First-principles data

Compound & Symmetry & Case & Functional & Remark & Result \\
\hline
MoCuAl4 & I4/mmm & substitutional indium on the aluminum site (In_Al), site fraction 1/16 & HISS & - & density of electronic states g(E) within roughly 0.4 eV on either side of the Fermi level 0.138 states/eV per atom \\
HfTiNi2Si2(11-20) slab & R3m & thickness t = 9.9 Å & MACE-MPA-0 (machine-learned potential) & - & γ_surf 2.04 J m⁻² \\
Sc2SnN & R-3m & - & PBEsol & - & density of electronic states g(E) within roughly 0.2 eV on either side of the Fermi level 0.271 states/eV per atom; mean Fermi speed 5.590 10⁵ m/s; Hill shear modulus 74.40 GPa; modulus of elasticity (Hill average) 183.8 GPa; c11 233.2 GPa; c12 64.01 GPa \\
Pt8Ni(100) slab & I4/mmm & thickness t = 4.1 Å & GAM & - & magnetic moment per atom 0.06 μ_B/atom \\
beta-indium monoselenide & - & substitutional silicon on the indium site (Si_In), site fraction 1/16 & LAK & - & computed energy gap between occupied and unoccupied states 0.000 eV \\
SrMg2Rh & R3m & - & r²SCAN-L & - & computed VBM–CBM gap 0.00 eV \\
barium disilicide & P4332 & substitutional niobium on the silicon site (Nb_Si), site fraction 1/16 & vdW-DF2 & - & net μ_spin per cell 3 μ_B; largest local magnetic moment (spin contribution) 1.435 μ_B \\
TiSn3S8 & P-3m1 & substitutional antimony on the sulfur site (Sb_S) (site 3 of 4), site fraction 1/24 & LDA & doubtful: the moment doesn't fit the electron count, so bands are partly filled on this k-mesh & net μ_spin per cell 0.702 μ_B; largest local magnetic moment (spin contribution) 0.104 μ_B \\
Be2SSe & P-4m2 & As substituting for S, 1 in 16 & r2SCAN & - & net μ_spin per cell 1 μ_B; largest local magnetic moment (spin contribution) 0.271 μ_B \\
MnRh3Ga2 & P-3m1 & - & PBEsol & - & aggregate shear-wave velocity VS 2.991 km/s; θD from elastic constants 419.4 K \\
NbPt5Pd2 & I4/mmm & - & r²SCAN+SOC & - & density of electronic states g(E) within roughly 0.4 eV on either side of the Fermi level 0.803 states/eV per atom \\
BaOsF6 & R-3m & substitutional lead on the barium site (Pb_Ba), site fraction 1/4 & r2SCAN & - & a-axis lattice constant 7.489 Å; unit cell dimension c 7.169 Å; ⟨d⟩ from the doped site to its 12 NNs 2.771 Å; ΔV/V (per-atom volumes) -1.801 % \\